* Bi₂SSe₂ (space group R-3m, no. 166): r²SCAN+D4 theoretical minimum vertical band gap 0.659 eV